{"formula": "mercury cadmium selenide HgCdSe2", "sg": "No. 31", "case": "(010) face, terminated by half a plane of HgSe over HgSe and, on the other side, terminated by half a plane of HgSe over CdSe", "xc": "r2SCAN+rVV10", "mean surface excess energy per unit area [J/m²]": 0.41, "directionally averaged mean tensile surface stress f [N/m]": 0.2}
{"formula": "AgSn2Sb3", "sg": "Cc", "case": "(11-1) surface, ending in AgSn over 2 Sb and, on the other side, ending in Sb over Sb and AgSn", "xc": "r2SCAN+rVV10", "mean surface excess energy per unit area [J/m²]": 0.54, "directionally averaged mean tensile surface stress f [N/m]": 0.7}
{"formula": "C4H14Br4N2Pb", "sg": "No. 2", "case": "(001) face, terminated by half a plane of Pb over 2 Br and, on the other side, terminated by half a plane of Pb over 2 Br, 2 H, 2 H and 2 N", "xc": "r2SCAN+rVV10", "mean surface excess energy per unit area [J/m²]": 0.35, "directionally averaged mean tensile surface stress f [N/m]": 0.2}
{"formula": "scandium selenide Sc5Se7", "sg": "No. 12", "case": "(001) face, terminated by Se over Sc and, on the other side, terminated by Sc over Se", "xc": "r2SCAN", "mean surface excess energy per unit area [J/m²]": 0.41, "directionally averaged mean tensile surface stress f [N/m]": -0.9}
{"formula": "AgCu3V4O12", "sg": "Im-3", "case": "(100) surface, ending in 4 O over 4 V and, on the other side, ending in AgCu3O4 over 4 O", "xc": "r2SCAN", "mean surface excess energy per unit area [J/m²]": 1.01, "directionally averaged mean tensile surface stress f [N/m]": -0.8}
{"formula": "zirconium aluminum nitride Zr3AlN", "sg": "No. 63", "case": "(001) face, terminated by Zr over N and, on the other side, terminated by ZrAl over Zr", "xc": "r2SCAN", "mean surface excess energy per unit area [J/m²]": 1.98, "directionally averaged mean tensile surface stress f [N/m]": 2.9}
{"formula": "Ba(O2)3", "sg": "No. 15", "case": "(22-1) face, terminated by O over half a plane of O, half a plane of O and BaO and, on the other side, terminated by O over half a plane of O, 2 O, half a plane of O and BaO", "xc": "r2SCAN", "mean surface excess energy per unit area [J/m²]": 0.18, "directionally averaged mean tensile surface stress f [N/m]": 0.2}
{"formula": "Er-Zn compound ErZn2", "sg": "No. 74", "case": "(101) face, terminated by Er over Er and, on the other side, terminated by 2 Zn over 2 Zn", "xc": "r2SCAN", "mean surface excess energy per unit area [J/m²]": 1.54, "directionally averaged mean tensile surface stress f [N/m]": 0.2}
{"formula": "strontium manganese zirconium oxide Sr2MnZrO6", "sg": "No. 225", "case": "(311) face, terminated by SrO (out of SrO3) over Mn and, on the other side, terminated by 2 O (out of SrO3) over Zr", "xc": "r2SCAN+U", "mean surface excess energy per unit area [J/m²]": 1.71, "occupied surface-state level above the bulk VBM [eV]": 0.56, "energy of the lowest unoccupied surface state below the CBM [eV]": 0.47, "directionally averaged mean tensile surface stress f [N/m]": -0.1}
{"formula": "Ta3Nb5", "sg": "P4/mmm", "case": "(001) surface, ending in Nb over Ta, Nb, Nb, Ta, Nb and Ta and, on the other side, ending in Nb over Ta, Nb and Ta", "xc": "r2SCAN", "mean surface excess energy per unit area [J/m²]": 2.43, "directionally averaged mean tensile surface stress f [N/m]": 1.2}
{"formula": "Ca4GeSi", "sg": "R-3m", "case": "(01-15) surface, ending in Ca over Si and, on the other side, ending in Ca over Ge", "xc": "r2SCAN", "mean surface excess energy per unit area [J/m²]": 0.71, "occupied surface-state level above the bulk VBM [eV]": 0.34, "directionally averaged mean tensile surface stress f [N/m]": 0.6}
{"formula": "lanthanum zinc oxide La2Zn2O5", "sg": "No. 62", "case": "(010) face, terminated by half a plane of O over Zn and, on the other side, terminated by half a plane of O over La", "xc": "r2SCAN", "mean surface excess energy per unit area [J/m²]": 1.19, "energy of the lowest unoccupied surface state below the CBM [eV]": 0.65, "directionally averaged mean tensile surface stress f [N/m]": 0.8}
{"formula": "Ba-Ca-Mg compound BaCa14Mg", "sg": "No. 38", "case": "(011) face, terminated by 4 Ca over Ca3Mg and, on the other side, terminated by BaCa3 over 4 Ca", "xc": "r2SCAN", "mean surface excess energy per unit area [J/m²]": 0.48, "directionally averaged mean tensile surface stress f [N/m]": 0.1}
{"formula": "1H-CaAlSi", "case": "(10-11) face, terminated by Al over Ca and, on the other side, terminated by Si over Ca", "xc": "r2SCAN", "mean surface excess energy per unit area [J/m²]": 0.82, "directionally averaged mean tensile surface stress f [N/m]": 0.8}
{"formula": "A-site-ordered BaLaMn2O6", "case": "(100) face, terminated by BaLaO2 over Mn2O4 and, on the other side, terminated by Mn2O4 over BaLaO2", "xc": "r2SCAN", "mean surface excess energy per unit area [J/m²]": 1.40, "directionally averaged mean tensile surface stress f [N/m]": 3.1}
{"formula": "Sn2TeSe", "sg": "No. 160", "case": "(01-15) face, terminated by Se over Sn and, on the other side, terminated by SnTe over Sn", "xc": "r2SCAN+rVV10", "mean surface excess energy per unit area [J/m²]": 0.33, "directionally averaged mean tensile surface stress f [N/m]": 0.4}
{"formula": "C12H16AgBF4N4O2", "sg": "No. 81", "case": "(110) face, terminated by F over HF, AgB, F (out of HF) and N and, on the other side, terminated by H (out of HF) over N, C, CH and H2N", "xc": "r2SCAN+rVV10", "mean surface excess energy per unit area [J/m²]": 0.31, "energy of the lowest unoccupied surface state below the CBM [eV]": 1.03, "directionally averaged mean tensile surface stress f [N/m]": -0.1}
{"formula": "calcium iron nickel germanide Ca2FeNi3Ge4", "sg": "No. 115", "case": "(001) face, terminated by Ni over 2 Ge and, on the other side, terminated by Ca over Ge", "xc": "r2SCAN", "mean surface excess energy per unit area [J/m²]": 1.39, "directionally averaged mean tensile surface stress f [N/m]": 0.7}
{"formula": "zirconium lead oxide Zr6Pb2O", "sg": "No. 128", "case": "(001) face, terminated by Zr4O over Zr2Pb2 and, on the other side, terminated by Zr2Pb2 over Zr4O", "xc": "r2SCAN", "mean surface excess energy per unit area [J/m²]": 1.35, "directionally averaged mean tensile surface stress f [N/m]": 0.8}
{"formula": "AgIn3As2Se2", "sg": "No. 115", "case": "(101) face, terminated by As over In, As and In and, on the other side, terminated by Ag over Se", "xc": "r2SCAN+rVV10", "mean surface excess energy per unit area [J/m²]": 0.76, "directionally averaged mean tensile surface stress f [N/m]": 0.4}
{"formula": "Pd-Pt-Ag compound Pd3Pt2Ag", "sg": "No. 123", "case": "(100) face, terminated by Pt (out of Pt2Ag) over 2 Pd (out of 3 Pd) and Pt2Ag and, on the other side, terminated by Pd (out of 3 Pd) over PtAg (out of Pt2Ag) and 3 Pd", "xc": "r2SCAN", "mean surface excess energy per unit area [J/m²]": 1.75, "directionally averaged mean tensile surface stress f [N/m]": 2.1}
{"formula": "niobium chromium carbide Nb3Cr3C", "sg": "No. 227", "case": "(100) face, terminated by Nb over 2 Cr and, on the other side, terminated by 4 Nb over Nb", "xc": "r2SCAN", "mean surface excess energy per unit area [J/m²]": 3.38, "directionally averaged mean tensile surface stress f [N/m]": 1.9}
{"formula": "Sm-Pt-In compound SmPt4In", "sg": "No. 216", "case": "(110) face, terminated by half a plane of Pt over SmPt2In", "xc": "r2SCAN", "mean surface excess energy per unit area [J/m²]": 1.36, "directionally averaged mean tensile surface stress f [N/m]": 1.8}
{"formula": "molybdenum iron boride", "sg": "No. 127", "case": "(110) face, terminated by half a plane of B over Mo and, on the other side, terminated by half a plane of B over Mo2B2", "xc": "r2SCAN", "mean surface excess energy per unit area [J/m²]": 3.45, "directionally averaged mean tensile surface stress f [N/m]": 2.9}